DFT results

We ran r2SCAN meta-GGA on Au2CdSiS3Te (Cm) and found that its enthalpy of formation is -0.33 eV/atom.